Simulation summary

S on Si's site near the interface of SiO2 on Si(001), 4.0 Å into the Si from interface 1 by r2SCAN meta-GGA (remark: one site in one model; the same calculation in HSE06 missed its lab check) → +1/0 CTL with respect to the VBM of Si 0.67 eV
reaction Al(CH3CH(CH2)CH3)(Me-amd)* → Al(CH3CH(CH2)CH3)* + Me-amd* on Al/Cu-terminated η2-CuAl(001) (axes b < c < a), Me-amd: N,N'-dimethylacetamidinate by rev-vdW-DF2 (remark: this method puts whole depositions too far uphill) → ΔE_r (each adsorbed species calculated separately) 0.47 eV